Calculated properties

gaseous AsOBr2⁺, singlet, rearranged, cation of: dibromooxoarsenic | ωB97X-D3(BJ) | zero point energy (ZPE): 0.143 eV
Ag-doped stepped Rh(211) (one dopant atom on the Rh site 2.2 Å below the surface) | BEEF-vdW on rescaled rev-vdW-DF2 geometries (remark: the same calculation in rev-vdW-DF2 missed its lab check on pure metals) | substitution energy of Ag for Rh relative to bulk Ag and bulk Rh: 0.97 eV | E_seg (vs. equivalent site 4.5 Å deep, negative when this site is preferred): -0.18 eV
isolated neutral Ar–Cr diatomic system, lowest electronic state found, relative to the separate atoms | scalar-relativistic r2SCAN (remark: not checked against measurements) | interaction energy at a separation of 3 Å: 0.062 eV
aqueous-phase acidic hydrolysis of the silicon–nitrogen bond by H3O⁺ in silicon nitride modeled as the Si(NH2)(OH)2-NHSiH3 cluster, 3 further explicit waters, etchant at 1 mol/L, associative path | ωB97M-V/SMD//B3LYP-D4 (remark: this method missed its lab check; the change with temperature is unreliable; ωB97M-V's Si-N barriers are far below those from measured etch rates) | Gibbs free energy barrier at 80 °C (largest rise from the reactants or any preceding minimum): 21.2 kJ mol⁻¹ | log10(k_Eyring/s⁻¹) per bond at 80 °C with 1 mol/L etchant: 9.7 | Gibbs free energy barrier at 160 °C (largest rise from the reactants or any preceding minimum): 39.4 kJ mol⁻¹ | log10(k_Eyring/s⁻¹) per bond at 160 °C with 1 mol/L etchant: 8.2
reaction NbF5(g) + Si2H6(g) → Nb(SiH3)F4(g) + SiH3F(g) | CCSD(T)//ωB97X-D3(BJ) (remark: not checked against measurements; part of the path wasn't followed, so the barrier may be higher; its basis overbinds saddles with such heavy atoms, so the barrier is probably too low) | enthalpy change from the separated reactants to the singlet activated complex at 298 K: 93.8 kJ mol⁻¹
a-InGaZnO4, 10 non-hydroxyl O atoms (those within 4 Å of the defect) at interstitial H (charge -1; as a hydroxyl; nearest metals Zn at 2.1 Å, Ga at 2.4 Å, In at 2.5 Å, Zn at 2.6 Å and Zn at 2.7 Å) | DFT-r2SCAN (remark: not checked against measurements; a learned potential made the glass; metals trap two of the electrons, and in HSE06 such forms are almost never as stable as charge +1; includes a lasting rearrangement of the glass; without the cell's charged background, about 0.2 eV higher per unit of positive charge) | average initial-state O 1s BE shift vs. the same atoms in the defect-free cell: 0.31 eV
a-InGaZnO (In:Ga:Zn = 4:2:3) with one O atom replaced by N, mean over sites | DFT-r2SCAN (remark: a learned potential made the glass; not checked against measurements, and a related check on crystals missed; the sites that gave a value needn't be typical) | O vacancy filling energy relative to ½N2 (q = +2 empty, q = -1 filled, EF at the CBM, negative if exothermic): 1.06 eV
otherwise Cl-covered Si(001) with a (2×1) reconstruction, reaction SiH2Cl2(g) → SiHCl2* + H* (dissociative adsorption) at the two atoms of one dimer (bare Si and bare Si), 2.36 nm² cell | RPBE//r2SCAN+rVV10 (remark: not checked against measurements) | reactant adsorption energy (negative if bound): 0.06 eV | E_rxn (product vs. separated reactants): -1.29 eV